* CN3Ti4 [#12], (010) plane strained biaxially by +2%: DFT-PBE longest distance from Ti to its first shell of neighbours 2.208 Å, strain normal to the (010) plane -1.067 %